At the r2SCAN+rVV10 shifted to the HSE06 gap level, Cs<sub>4</sub>BiSbCl<sub>12</sub> (I4<sub>1</sub>/amd, tetragonal) shows a long-wavelength index of refraction of 1.91, an electronic contribution to the dielectric constant of 3.66, a n(589 nm) of 1.78, a long-wavelength birefringence of 0.025, a birefringence value (Δn) at λ = 589 nm of 0.043 and a direct absorption onset at α = 1 μm⁻¹ of 1.41 eV.
At the DFT (r2SCAN) level, LaRh3BAs (Cmcm) shows a NN Rh–B separation of 2.05 Å, a NN Rh–As separation of 2.38 Å and a NN La–Rh separation of 2.94 Å.
According to r2SCAN+U, Ca<sub>2</sub>ZnMnO<sub>5</sub> (Cmc2<sub>1</sub>, orthorhombic) has an elastic tensor component C<sub>11</sub> of 257 GPa, an elastic tensor component C<sub>12</sub> of 45.8 GPa, an elastic tensor component C<sub>13</sub> of 53.2 GPa, an elastic tensor component C<sub>22</sub> of 180 GPa, an elastic tensor component C<sub>23</sub> of 81.0 GPa and an elastic tensor component C<sub>33</sub> of 132 GPa.
At the DFT (r2SCAN) level, Y<sub>3</sub>CoC<sub>4</sub> (Immm, orthorhombic) shows a calculated electronic band gap of 0.00 eV.
According to r2SCAN+rVV10, RbKFe<sub>2</sub>Se<sub>4</sub> (C2, monoclinic) has a magnetic moment per atom of 0.00 Bohr magnetons per atom.
According to r2SCAN+rVV10, C<sub>14</sub>H<sub>12</sub>BrN<sub>5</sub>O<sub>2</sub> (P-1, triclinic) has a NN H–N separation of 1.03 Å, a NN C–H separation of 1.08 Å, a NN C–N separation of 1.16 Å, a NN C–O separation of 1.23 Å, a closest C–C contact distance of 1.38 Å and a NN H–Br separation of 2.35 Å.
According to DFT (r2SCAN), Hf<sub>3</sub>Zn<sub>11</sub> (Immm, orthorhombic) has an interband imaginary permittivity ε″ at 3 eV of 13 and an interband imaginary permittivity ε″ at 5 eV of 12.
According to hybrid DFT (HSE06), Cs<sub>2</sub>TlMgCl<sub>5</sub> (Immm, orthorhombic) has a calculated smallest direct gap of 5.39 eV, a calculated band gap with SOC of 5.11 eV and a calculated SOC-corrected minimum direct gap of 5.14 eV.
According to r2SCAN+U, Ce<sub>5</sub>Hf<sub>2</sub>O<sub>12</sub> (C2/m, monoclinic) has a total spin mag. moment incl. SO coupling of 3.94 μB per formula unit.
At the DFT (r2SCAN) level, LaCu<sub>2</sub>GaSn (P4/nmm, tetragonal) shows a ħω_p (intraband, unscreened) of 4.92 eV, a minimum unscreened plasma energy over polarizations of 4.29 eV, a lowest plasmon energy of 13.26 eV, a localised surface plasmon Q factor (−ε<sub>1</sub>/ε<sub>2</sub>) for 633 nm light of 0.11, a solar absorptance of an opaque sample of 42 % and a VLT (10 nm film) of 32 %.
According to DFT (r2SCAN), Ca<sub>3</sub>Pd<sub>3</sub>Zn<sub>2</sub> (Cmcm, orthorhombic) has a mean atoms-in-molecules (AIM) basin volume for Ca of 14.6 Å^3, a mean atoms-in-molecules (AIM) basin volume for Pd of 29.1 Å^3 and a mean atoms-in-molecules (AIM) basin volume for Zn of 18.7 Å^3.
At the r2SCAN+rVV10 level, β-K<sub>2</sub>Hg<sub>3</sub>Ge<sub>2</sub>S<sub>8</sub> shows a shear modulus G of 12.1 GPa, a Young's modulus E of 31.3 GPa, a Poisson's ratio of 0.29, a mass per unit volume of 4.68 g/cm³, a B of 24.1 GPa and an elastic anisotropy index Aᵁ of 0.44. Experiment gives K2Hg3Ge2S8 (α, orthorhombic, Aea2) a density of 4.674 g/cm³ (X-ray density).
At the DFT (r2SCAN) level, Ca3Rh2Ge2 (Pbcm) shows a NN Rh–Ge separation of 2.49 Å, a NN Ca–Rh separation of 2.93 Å and a NN Ca–Ge separation of 2.98 Å.
At the r2SCAN+U level, Li<sub>3</sub>CuNi<sub>2</sub>O<sub>6</sub> (C2/m, monoclinic) shows an E<sub>hull</sub> of 25 meV/atom and a mass per unit volume of 4.88 g/cm³.
According to DFT (r2SCAN), Sr<sub>3</sub>Ga<sub>4</sub> (Immm, orthorhombic) has an elastic tensor component C<sub>11</sub> of 83.2 GPa, an elastic tensor component C<sub>12</sub> of 22.9 GPa, an elastic tensor component C<sub>13</sub> of 22.2 GPa, an elastic tensor component C<sub>22</sub> of 57.4 GPa, an elastic tensor component C<sub>23</sub> of 24.5 GPa and an elastic tensor component C<sub>33</sub> of 57.0 GPa.
At the DFT (r2SCAN) level, Ba3Te2O9 (R-3c) shows a mean atoms-in-molecules (AIM) basin volume for Ba of 23.2 Å^3, a mean atoms-in-molecules (AIM) basin volume for Te of 9.0 Å^3 and a mean atoms-in-molecules (AIM) basin volume for O of 14.1 Å^3.